Computed values

RuIrGeSi (space group P4mm) (-1% biaxial strain in the (001) plane) was studied in DFT-PBEsol, where its out-of-plane strain ε⊥ for the (001) orientation equals 1.064 %.

Within DFT-PBEsol, Cs2SnBrI5 (space group I4mm) (+1.2% biaxial strain in the (001) plane) is found to have an out-of-plane strain ε⊥ for the (001) orientation of -1.267 %.

chalcopyrite cadmium germanium arsenide (space group I-42d, #122) (+0.75% (001) biaxial strain) was studied in DFT (r2SCAN), where its out-of-plane strain ε⊥ for the (001) orientation equals -0.896 %.

Cd2PtZn (space group P4/mmm) (-1.2% biaxial strain in the (001) plane) was studied in DFT-PBEsol, where its out-of-plane strain ε⊥ for the (001) orientation equals 1.329 %.

Within DFT-PBE, Zr3TiN4 (space group P4/mmm) (-0.75% biaxial strain in the (001) plane) is found to have an out-of-plane strain ε⊥ for the (001) orientation of 0.362 %.

Within DFT-PBE, K2TaNbO6 (space group P4mm, #99) (+1% (001) biaxial strain) is found to have an out-of-plane strain ε⊥ for the (001) orientation of -1.073 %.

ordered AlP0.8As0.2 (space group I-4, #82) (-2% (001) biaxial strain) was studied in DFT-PBEsol, where its out-of-plane strain ε⊥ for the (001) orientation equals 2.013 %.

CdSn4S5 (space group I4/mmm, #139) (+1.5% (001) biaxial strain) was studied in DFT-PBEsol, where its out-of-plane strain ε⊥ for the (001) orientation equals -0.346 %.

Within DFT-PBE, RbCuAlN2 (space group P-4m2, #115) (+0.5% (001) biaxial strain) (remark: doubtful) is found to have an out-of-plane strain ε⊥ for the (001) orientation of -0.297 %.

Within DFT-PBE, RuCo4Si10 (space group I4/mmm, #139) (-2% (001) biaxial strain) is found to have an out-of-plane strain ε⊥ for the (001) orientation of 2.878 %.

Within DFT-PBEsol, Fe5B2P (space group I4/mcm) (+4.5% biaxial strain in the (001) plane) is found to have an out-of-plane strain ε⊥ for the (001) orientation of -5.007 %.

CdHgBr2I2 (space group P-4m2, #115) (+3% (001) biaxial strain) was studied in PBE+D3(BJ), where its out-of-plane strain ε⊥ for the (001) orientation equals -4.951 %.

Within DFT-PBEsol, L10 PtPd (space group P4/mmm) (-1.5% biaxial strain in the (001) plane) is found to have an out-of-plane strain ε⊥ for the (001) orientation of 2.152 %.

SrPbTi2O6 (space group P4/mmm, #123) (+2.4% (001) biaxial strain) was studied in DFT-PBE, where its out-of-plane strain ε⊥ for the (001) orientation equals -1.621 %.

La2Sc2SnSi (space group I4mm, #107) (+0.5% (001) biaxial strain) was studied in DFT-PBEsol, where its out-of-plane strain ε⊥ for the (001) orientation equals -0.306 %.

Within DFT-PBEsol, Cu2CoMnO4 (space group I-4m2) (+1% biaxial strain in the (001) plane) is found to have an out-of-plane strain ε⊥ for the (001) orientation of -1.360 %.

YBaCuFeO5 (space group P4mm) (-1.2% biaxial strain in the (001) plane) was studied in DFT-PBEsol, where its out-of-plane strain ε⊥ for the (001) orientation equals 1.515 %.

Within DFT-PBE, NaLuO2 (space group I41/amd, #141) (+1.5% (001) biaxial strain) is found to have an out-of-plane strain ε⊥ for the (001) orientation of -1.387 %.

Within DFT-PBE, Sr2RuNbO6 (space group P4/mmm, #123) (+1% (001) biaxial strain) is found to have an out-of-plane strain ε⊥ for the (001) orientation of -0.444 %.

Within DFT-PBE, ordered Sc0.6Ga0.4N (space group I4/mmm, #139) (+2.4% (001) biaxial strain) is found to have an out-of-plane strain ε⊥ for the (001) orientation of -1.827 %.

Within DFT-PBEsol, lead dibromide (space group P42/mnm, #136) (-0.5% (001) biaxial strain) is found to have an out-of-plane strain ε⊥ for the (001) orientation of 0.656 %.

Within DFT-PBEsol, In2GaP3 (space group I-4m2, #119) (-1% (001) biaxial strain) is found to have an out-of-plane strain ε⊥ for the (001) orientation of 1.028 %.

Cu4PdNiSn2 (space group Pmm2, #25) (-3% (001) biaxial strain) was studied in DFT-PBEsol, where its out-of-plane strain ε⊥ for the (001) orientation equals 4.094 %.

InBSb2 (space group P-4m2, #115) (-2% (001) biaxial strain) was studied in DFT-PBE, where its out-of-plane strain ε⊥ for the (001) orientation equals 1.620 %.